Relaxed structures from a DFT study of these cases:
- bulk wurtzite GaN; stress-free
- bulk cubic perovskite SrVO3; stress-free
- a shorted capacitor of wurtzite GaN (0001) between SrO-ended SrVO3(001) electrodes; 8 cation planes thick, cubic perovskite SrVO3 strained to fit the film, abrupt single-domain model

They can include metastable forms, forms that only their symmetry keeps from distorting, and reference structures, such as a clean host or a free molecule. Many lattices were held, and may come from another functional. Learned potentials proposed many of the starting structures, and made any amorphous part.

A periodic stack of film and electrode (40 Ga, 40 N, 30 O, 12 Sr and 9 V atoms), relaxed in r2SCAN+rVV10 with its third lattice vector free:
131
Lattice="0 5.5101 0 -7.9532 2.7551 0 -0.6488 1.2379 35.1498" pbc="T T T"
Ga -0.074 0.034 0.033
Ga -1.64 2.798 0.05
N -4.821 2.734 1.931
N -6.42 5.489 1.945
N -1.644 2.756 2.008
N -3.224 5.49 1.956
N -0.046 5.508 1.998
Ga -4.821 6.41 2.524
Ga -1.647 0.909 2.565
Ga -6.394 3.662 2.553
Ga -3.25 3.661 2.56
Ga -7.99 6.419 2.565
N -1.64 0.906 4.55
N -6.403 3.662 4.543
N -3.233 3.662 4.547
N -4.818 6.416 4.527
N -7.996 6.416 4.551
Ga -4.817 2.737 5.137
Ga -1.639 2.744 5.134
Ga -6.403 5.499 5.136
Ga -3.231 5.499 5.136
Ga -7.997 8.256 5.134
N -4.817 2.743 7.125
N -1.638 2.748 7.121
N -6.406 5.502 7.123
N -3.23 5.501 7.126
N -8 8.259 7.121
Ga -1.638 0.913 7.713
Ga -6.408 3.665 7.712
Ga -3.227 3.664 7.716
Ga -8 6.42 7.709
Ga -4.818 6.419 7.722
N -1.634 0.914 9.7
N -6.407 3.665 9.698
N -3.224 3.666 9.708
N -8 6.421 9.689
N -4.816 6.422 9.714
Ga -1.628 2.749 10.295
Ga -4.818 2.754 10.298
Ga -6.416 5.502 10.288
Ga -3.219 5.504 10.295
Ga -7.998 8.253 10.284
N -1.62 2.746 12.289
N -4.824 2.755 12.294
N -6.432 5.5 12.267
N -3.213 5.5 12.293
N -8 8.245 12.26
Ga -4.836 6.404 12.832
Ga -6.44 3.67 12.874
Ga -3.211 3.653 12.866
Ga -7.995 6.436 12.911
Ga -1.607 6.42 12.875
N -6.472 3.672 14.848
N -4.856 6.389 14.795
N -3.205 3.644 14.885
N -1.587 6.422 14.865
N -7.988 6.459 14.913
Ga -4.884 2.724 15.315
Ga -3.224 5.552 15.336
Ga -1.572 2.722 15.474
Ga -6.424 5.485 15.515
Ga -7.996 8.265 15.629
N -4.858 2.739 17.254
N -3.23 5.52 17.283
Ga -3.264 3.669 17.435
N -6.447 5.476 17.477
N -1.641 2.728 17.552
N -8 8.285 17.715
Ga -4.795 6.451 18.018
Ga -6.248 3.674 18.191
Ga -1.789 6.381 18.2
Ga -7.981 6.387 18.264
O -5.643 3.622 19.994
O -2.341 6.268 20.008
O -8.037 6.217 20.152
Sr -2.667 3.395 20.615
Sr -7.988 3.41 20.768
Sr -5.479 6.144 20.793
O -4.043 2.063 22.282
O -4.034 4.798 22.298
O -1.404 2.069 22.414
O -1.406 4.806 22.409
O -6.698 7.568 22.443
V -5.373 3.436 22.51
O -6.711 4.802 22.476
V -8.046 6.192 22.533
V -2.704 6.191 22.476
O -5.322 3.425 24.33
O -2.762 6.194 24.306
Sr -2.722 3.442 24.433
O -8.042 6.202 24.354
Sr -5.377 6.196 24.45
Sr -8.028 8.952 24.455
O -1.404 2.061 26.231
O -6.699 4.816 26.232
O -4.051 4.818 26.25
O -1.403 4.822 26.236
O -6.7 7.575 26.24
V -5.37 3.44 26.296
V -8.029 6.199 26.298
V -2.73 6.199 26.301
O -4.05 7.571 26.255
O -5.382 3.445 28.148
O -8.034 6.196 28.134
O -2.719 6.2 28.13
Sr -2.719 3.421 28.267
Sr -5.377 6.163 28.273
Sr -8.034 8.929 28.269
O -1.397 2.061 30.071
O -6.723 4.809 30.073
O -4.038 4.81 30.059
O -1.413 4.817 30.074
O -6.703 7.559 30.062
O -4.057 7.558 30.064
V -5.372 3.35 30.205
V -8.022 6.121 30.243
V -2.726 6.123 30.247
O -5.375 3.464 31.903
O -8.037 6.211 31.931
O -2.727 6.201 31.933
Sr -2.768 3.398 32.356
Sr -7.975 8.876 32.361
Sr -5.39 5.998 32.475
N -7.052 4.864 34.432
N -3.879 4.878 34.435
N -2.274 2.207 34.543
N -0.72 4.95 34.524
N -5.474 7.584 34.481
Ga -5.473 3.92 35.059
Ga -7.113 6.707 35.087
Ga -3.847 6.721 35.108
